Calculated properties

optB86b-vdW on r2SCAN geometries predicts that vacancy-assisted scandium migration in Ir (Fm-3m) (on Ir's site, paired with a vacancy of Ir) (remark: not checked against measurements) has an E_m (3D) of 2.44 eV, an E_saddle,max (solute hops) − E_min (solute–vacancy pair) of 1.13 eV and a binding energy of the solute–vacancy pair (positive values mean binding) of -0.04 eV. optB86b-vdW on r2SCAN geometries gives vacancy-assisted antimony migration in ZrC (Fm-3m) (on C's site, paired with a vacancy of C) (remark: not checked against measurements; activation energies built on it missed their lab check) an E_m (3D) of 3.47 eV and an E_saddle,max (solute hops) − E_min (solute–vacancy pair) of 2.98 eV. DFT-r2SCAN predicts that vacancy-assisted rhenium migration in TaN (P-62m) (on Ta's site, paired with a vacancy of Ta) (remark: not checked against measurements; activation energies built on it missed their lab check) has an activation energy for migration in the [001] direction of 4.06 eV, an upper limit of the migration energy within the (001) plane of 5.47 eV, an upper bound on the 3D migration barrier of 6.02 eV and an E_saddle,max (solute hops) − E_min (solute–vacancy pair) of 3.03 eV. DFT-PBEsol predicts that platinum diffusing interstitially in tetragonal GeO2 (path: the lowest for long-range travel along one line, charge +2) (remark: not checked against measurements) has a migration barrier of 1.45 eV, a migration volume (positive if pressure raises the barrier) of -0.2 Å³, a strain derivative of the migration barrier for biaxial strain in the (001) plane (tensile positive) of -237 meV/% and a slope of the hopping barrier versus tensile strain for uniaxial loading along [100] of -59 meV/%. PBEsol on r2SCAN geometries predicts that vacancy-assisted platinum migration in NiSi (Pnma) (starting from Pt on Si's site and a vacancy of Si, whose lowest pair has Pt moved to Ni's site, axes b < a < c) (remark: not checked against measurements; activation energies built on it missed their lab check) has an activation energy for migration in the [010] direction of 1.62 eV, an upper bound on the 3D migration barrier of 2.05 eV and an E_saddle,max (solute hops) − E_min (solute–vacancy pair) of 1.62 eV. PBEsol on r2SCAN geometries gives vacancy-assisted palladium migration in VN (P-6m2) (on N's site, paired with a vacancy of N) (remark: not checked against measurements; an upper bound; activation energies built on it missed their lab check) a migration barrier within the (001) plane of 3.28 eV, an upper bound on the 3D migration barrier of 3.92 eV and an E_saddle,max (solute hops) − E_min (solute–vacancy pair) of 1.17 eV. DFT-r2SCAN predicts that diffusion of the pair of substitutional S and a vacancy on Si sites along the coincidence interface of Si-terminated CoSi2(111) with Si-terminated 3C-SiC(111) (matched at 9:13 surface cells, rotated by 13.9°, SiC strained by 1.5% and 1.5%) (remark: this method missed its lab check; an idealized interface) has an energy barrier to migration along [-101] of 2.70 eV, an energy barrier to migration along [1-21] of 2.70 eV, a minimum migration barrier over directions, relative to the bulk value of 0.62 eV and a migration barrier in the easiest direction minus the bulk's, plus the segregation energy of -1.02 eV. RPBE predicts that the tungsten vacancy on Si-terminated C11b WSi2(112) (top atoms shifted to the lowest form found in the cut's own cell) (remark: the same calculation in r2SCAN missed its lab check on pure metals' adatoms; its lowest form is Si vacancy plus W vacancy plus Si adatom; a lower path may exist; may depend on the cell's size; this form of the face wouldn't be stable in equilibrium) has a migration energy barrier in the [11-1] direction of 4.13 eV, a migration barrier along [11-1] relative to the lowest metastable state on the path of 3.65 eV, an E_m (⊥ [11-1]) of 4.03 eV and a transition-state energy above the lowest-lying metastable state on the migration path across [11-1] of 3.55 eV. DFT-PBEsol predicts that beryllium diffusing interstitially in theta-Al2O3 (path: the lowest for long-range travel along one line, charge +2) (remark: not checked against measurements) has a migration barrier of 0.68 eV. PBEsol on r2SCAN geometries predicts that Cu migration by the interstitial mechanism in ZrSi2 (Cmcm) (axes c < a < b) (remark: not checked against measurements) has a migration barrier within the (010) plane of 2.28 eV, an upper bound on the 3D migration barrier of 4.25 eV and a formation energy of the highest transition state for Cu migration, referenced to bulk Cu of 2.91 eV. PBEsol on r2SCAN geometries gives vacancy-assisted antimony migration in ScAl (Pm-3m) (on Sc's site, paired with a vacancy of Sc) (remark: not checked against measurements; the whole cell distorts, so it may depend on the cell's size; an upper bound; activation energies built on it missed their lab check) an E_m (3D) of 1.52 eV and an E_saddle,max (solute hops) − E_min (solute–vacancy pair) of 1.26 eV. optB86b-vdW on r2SCAN geometries predicts that Na migration by the interstitial mechanism in Nb2N (P-31m) (remark: not checked against measurements) has a migration barrier within the (001) plane of 0.60 eV, an E_m (3D) of 1.24 eV and a formation energy of the highest transition state for Na migration, referenced to bulk Na of 8.10 eV.